Simulation summary

We ran hybrid DFT (HSE06) on Hg<sub>2</sub>CdSeS<sub>2</sub> (Cmc2<sub>1</sub>) and found that its theoretical bandgap energy is 0.8 eV.

When PbTi<sub>2</sub>O<sub>6</sub> (lead titanium oxide) (C2/m) is calculated with G0W0 with spin-orbit coupling, the theoretical bandgap energy is 2.3 eV.

When Al<sub>2</sub>CS (I-42d) is calculated with DD-RSH-CAM, the theoretical bandgap energy is 2.9 eV.

When InGaBr<sub>3</sub> (indium gallium bromide) (P2<sub>1</sub>/c) is calculated with DD-r2SCANH with spin-orbit coupling, the theoretical bandgap energy is 4.4 eV.